At the PBE level, ordered SrHf₀.₂₅Zr₀.₂₅Ti₀.₅O₃ (I4/mmm, No. 139) (remark: doubtful) shows a direction-averaged hole mass mh (harmonic mean) of 1.327 mₑ.

As measured, Al2CoO4 (Fd-3m) has a = 8.106 Å (spinel). According to r2SCAN, cobalt blue (Al₂CoO₄) has a cell length a of 8.089 angstrom.

According to LDA, a sheet of TaMoSe4 (Cm) (1 layer) has a WF of 5.7 eV.

At the rVV10 level, bromine incorporated on the selenium sublattice (Br_{Se}) (3-fold site) in GeSc₂Se₂Te₂ (R3m, No. 160) (site fraction 1/8) shows a cell length a of 3.989 angstrom, a unit cell dimension c of 41.50 angstrom, an average bond length at the dopant site (3 nearest neighbors) of 2.811 angstrom and a relative change in mean atomic volume of 0.014 %.

At the PBEsol level, lead incorporated on the gallium sublattice (Pb_{Ga}) in GaInO₃ (R32, No. 155) (site fraction 1/8) (remark: doubtful) shows a net spin magnetisation per cell of 0.480 Bohr magnetons and a max. atomic spin moment ms of 0.111 Bohr magnetons.

According to PBEsol, ordered Ga₀.₅Al₀.₅P (P3m1, No. 156) has an average volume per atom of 20 Å3/atom.

According to r2SCAN, Y₅Gd (Pm, No. 6) has a total magnetic moment per atom of 1.8 μ_B/atom.

At the MS2 level, the (100) surface of ZrPtGe2 (Pmn21) (6.2 Å film) shows a density of states N(E) averaged over approximately EF ± 0.2 eV of 0.480 states/eV per atom.

According to PBEsol, indium incorporated on the cadmium sublattice (In_{Cd}) (site 1 of 4) in ordered CdSe₀.₂₅Te₀.₇₅ (R3m, No. 160) (dopant: In, 25%) has a cell length a of 4.579 angstrom, a unit cell dimension c of 45.16 angstrom, an average bond length at the dopant site (4 nearest neighbors) of 2.852 angstrom and a relative change in mean atomic volume of 4.587 %.

At the r2SCAN level, a neutral phosphorus vacancy defect (Vac_{P}) (site 3 of 4) in Al₂InP₃ (Pmm2, No. 25) (calculated in a cell of 24 atoms) shows a computed largest spacing between adjacent energy levels near the Fermi level of 0.720 eV and a computed energy gap between occupied and unoccupied states of 0.000 eV.

At the PBEsol level, the BiAu₂In (112̄0) surface (P6̄m2, No. 187) (8.8 Å thick layer) shows a WF of 4.3 eV.

According to SCAN, mercury incorporated on the aluminum sublattice (Hg_{Al}) in AlPdLi₂ (F4̄3m, No. 216) (site fraction 1/8) has a density of states N(E) averaged over approximately EF ± 0.4 eV of 0.363 states/eV per atom.

According to PBEsol, Bi₂NiPdY₂ (R3m, No. 160) has a cell length a of 4.603 angstrom and a unit cell dimension c of 22.55 angstrom.

According to PBEsol, Ni₂Co₃Ru (Pmmm, No. 47) has a bulk elastic modulus of 243 GPa.

According to HSE06@PBE, the SnCs₂Br₂I₄ (110) surface (Imm2, No. 44) (20.6 Å thick layer) has an EA of 5.0 eV.

According to PBEsol, the ordered CdS₀.₅Se₀.₅ (112̄0) surface (P3m1, No. 156) (8.4 Å thick layer) has an ionisation energy of 6.0 eV.

At the GLLB-SC level, Ge₂BiSbTe₅ (Cm, No. 8) shows a computed bandgap energy of 0.3 eV.

At the rVV10 level, an isolated sheet of FePTe₃ (C2/m, No. 12) (1-layer) shows a ΔEf of 0.2 eV atom⁻¹.

According to PW91, AlAgSSe (Cc, No. 9) (remark: doubtful: it includes the strain energy of another functional's geometry) has a ΔEf of -0.7 eV atom⁻¹.

According to revPBE+D3(BJ), an isolated sheet of β-TeO₂ (2 layers thick) has an EA of 3.4 eV.

At the SevenNet-0 (machine-learned potential) level, the CuPt-ordered InAs₀.₅Sb₀.₅ (112̄0) surface (4.5 Å thick layer) shows a surface energy γ of 0.3 J m-2.

At the revPBE level, a (001)-oriented film of NiSi (~11 Å thick, outermost Ni replaced by Pt) shows a computed bandgap energy of 0.0 eV.

According to PBE0+D3(BJ), the Hf₂N₂O (100) surface (C2/m, No. 12) (17.8 Å thick layer) has an EA of 2.0 eV.

As measured, Ge (diamond, Fd-3m) has a work function of 5 eV. According to revPBE, the (0001) surface of Ge (P63/mmc) (12.4 Å film) has a WF of 3.9 eV.